r²SCAN gives an O atom (bonded to 2 Ga and 1 Zn; 3.20 Å from the defect) at an O vacancy (charge 0; the missing O was bonded to 1 Ga and 2 Zn; nearest metals Ga at 1.5 Å, Zn at 1.6 Å, Zn at 2.5 Å, Ga at 3.2 Å and Ga at 3.5 Å) in a-GaZnO (Ga:Zn = 5:1) (remark: not checked against measurements; a learned potential made the glass; with the core hole its sign may differ) an initial-state O 1s binding-energy shift (relative to its element's mean in the defect-free film) of -0.53 eV and an initial-state O 1s binding-energy shift (relative to the same atom without the defect) of -0.02 eV.
r²SCAN gives an O atom (bonded to 4 In; to 3 In and 1 Ga without the defect; 2.48 Å from the defect) at an O vacancy holding one H (charge +1; as H on metal; the missing O was bonded to 4 In; nearest metals In at 2.2 Å, In at 2.3 Å, In at 2.3 Å, In at 2.4 Å and In at 3.6 Å) in a-InGaO (In:Ga = 3:1) (remark: not checked against measurements; a learned potential made the glass; without the cell's charged background, about 0.2 eV higher per unit of positive charge; with the core hole its sign may differ) an initial-state O 1s binding-energy shift (relative to its element's mean in the defect-free film) of 0.39 eV and an initial-state O 1s binding-energy shift (relative to the same atom without the defect) of 0.06 eV.
r²SCAN predicts that an O atom (bonded to 4 In; 2.64 Å from the defect) at an O vacancy with one H 2.6 Å away (charge -1; as H on metal; the missing O was bonded to 4 In; the metals nearest to the vacant site are In at 1.8 Å, In at 2.1 Å, In at 2.3 Å, In at 3.0 Å and In at 3.9 Å) in amorphous form of In$_{2}$O$_{3}$ (remark: not checked against measurements; a learned potential made the glass; it may ionize in a larger cell; metals trap two of the electrons, and in HSE06 such forms are almost never as stable as charge +1; without the cell's charged background, about 0.2 eV higher per unit of positive charge; with the core hole its sign may differ) has an initial-state O 1s binding-energy shift (relative to its element's mean in the defect-free film) of 0.69 eV and an initial-state O 1s binding-energy shift (relative to the same atom without the defect) of -0.05 eV.
r²SCAN gives an O atom (bonded to 2 In and 1 Ga; to 1 In, 1 Ga and 2 Zn without the defect; 2.87 Å from the defect) at an O vacancy (charge +2; the missing O was bonded to 2 In, 1 Ga and 1 Zn; nearest metals Ga at 1.6 Å, Zn at 2.1 Å, In at 2.6 Å, In at 2.8 Å and Zn at 3.4 Å) in a-InGaZnO (In:Ga:Zn = 2:1:2) (remark: not checked against measurements; a learned potential made the glass; without the cell's charged background, about 0.2 eV higher per unit of positive charge; with the core hole its sign may differ) an initial-state O 1s binding-energy shift (relative to its element's mean in the defect-free film) of -0.06 eV and an initial-state O 1s binding-energy shift (relative to the same atom without the defect) of -0.12 eV.
r²SCAN gives an O atom (bonded to 2 In and 1 Zn; 3.79 Å from the defect) at two interstitial H from a split H2 (charge 0; as one H on metal and a hydroxyl; the metals nearest to either H are Zn at 1.7 Å, Zn at 1.8 Å, Zn at 2.2 Å, In at 2.6 Å and In at 2.8 Å) in a-InGaZnO (In:Ga:Zn = 2:1:3) (remark: not checked against measurements; a learned potential made the glass; with the core hole its sign may differ) an initial-state O 1s binding-energy shift (relative to its element's mean in the defect-free film) of -0.72 eV and an initial-state O 1s binding-energy shift (relative to the same atom without the defect) of 0.14 eV.
r²SCAN predicts that an O atom (neighbours Ga at 1.90 Å (which has 4 O), Ga at 1.97 Å (5 O), In at 2.20 Å (5 O), In at 2.24 Å (6 O); 2.45 Å from the defect) at an O vacancy holding one H (charge +1; as H on metal; the missing O was bonded to 1 In and 2 Ga; nearest metals Ga at 1.7 Å, In at 2.0 Å, Ga at 2.6 Å, Ga at 3.3 Å and In at 3.4 Å) in a-InGaO (In:Ga = 1:2) (remark: not checked against measurements; a learned potential made the glass; without the cell's charged background, about 0.2 eV higher per unit of positive charge; with the core hole its sign may differ) has an initial-state O 1s binding-energy shift (relative to its element's mean in the defect-free film) of 0.88 eV and an initial-state O 1s binding-energy shift (relative to the same atom without the defect) of 0.49 eV.
r²SCAN gives an O atom (bonded to 1 In, 2 Ga and 1 Zn; 3.07 Å from the defect) at an O vacancy holding one H (charge -1; as H on metal; the missing O was bonded to 3 Ga; nearest metals Ga at 1.7 Å, Ga at 2.0 Å, Ga at 2.2 Å, Ga at 3.0 Å and Zn at 3.3 Å) in amorphous InGaZnO$_{4}$ cooled from the melt at 3 K/ps (remark: not checked against measurements; a learned potential made the glass; metals trap two of the electrons, and in HSE06 such forms are almost never as stable as charge +1; without the cell's charged background, about 0.2 eV higher per unit of positive charge; with the core hole its sign may differ) an initial-state O 1s binding-energy shift (relative to its element's mean in the defect-free film) of 0.28 eV and an initial-state O 1s binding-energy shift (relative to the same atom without the defect) of -0.11 eV.
r²SCAN gives an O atom (bonded to 1 In, 1 Ga and 2 Zn; to 2 Ga and 1 Zn without the defect; 3.62 Å from the defect) at interstitial H (charge -1; as a hydroxyl; nearest metals Ga at 2.3 Å, In at 2.5 Å, Ga at 2.5 Å, In at 2.6 Å and In at 2.9 Å) in amorphous In-Ga-Zn oxide (In:Ga:Zn = 3:2:1) (remark: not checked against measurements; a learned potential made the glass; metals trap two of the electrons, and in HSE06 such forms are almost never as stable as charge +1; includes a lasting rearrangement of the glass; without the cell's charged background, about 0.2 eV higher per unit of positive charge; with the core hole its sign may differ) an initial-state O 1s binding-energy shift (relative to its element's mean in the defect-free film) of -0.21 eV and an initial-state O 1s binding-energy shift (relative to the same atom without the defect) of -0.50 eV.